First-principles data

With DFT-PBEsol, we obtain for Al2TaC2 in P63/mmc an enthalpy of formation of -0.2 eV per atom.

Calculations on Pd6Fe2V in Fmmm (uniaxially strained by -1% along [001]) with DFT-r2SCAN (remark: doubtful) yield an average volume per atom of 14 Å³ per atom.

Calculations on LuGaO3 in Cmcm with DFT-r2SCAN yield a reciprocal of the direction-averaged inverse hole effective mass of 1.167 m_0.

Calculations on PdCo3Fe4B4 in Amm2 with DFT-PBEsol yield a magnetic moment of 0.8 μ_B/atom.

With PBEsol+DMFT, we obtain for K2PdBr3Cl in Amm2 a theoretical E_gap of 1.5 eV.

With DFT-PBEsol, we obtain for V3Si5Ge in C2 a lowest Γ-point phonon frequency excluding acoustic modes (imaginary reported as negative) of 144.7 cm^-1.

Calculations on La2TiZnTa2O2 in P-4m2 with SevenNet-l3i5 (machine-learned potential) yield an enthalpy of formation of -0.7 eV per atom.

With PET-OMat-S (machine-learned potential), we obtain for Ga2NiIr3 in P-3m1 an average volume per atom of 14 Å³ per atom.

With DFT-r2SCAN, we obtain for Co3NP in Cmcm (remark: without LO-TO splitting) an ω_max(Γ) of 850 cm^-1.

Calculations on NiMnGe in P63/mmc with DFT (LDA) yield an average volume per atom of 12 Å³ per atom.

Calculations on Co3PuC in Pm-3m with DFT-PBEsol yield a mass density of 12.41 g/cc, a mean nearest-neighbor separation of 2.095 Å, a lattice parameter a of 3.869 Å and a ⟨d_NN⟩ (Co site, 2-fold coordination) of 1.935 Å.

With Buckingham (force field), we obtain for brookite TiO2 (+0.75% isotropic strain within the (001) plane) an energy relative to the unstrained structure of 1.060 meV/atom and an average in-plane normal stress (+ tensile, − compressive) of 2.141 GPa.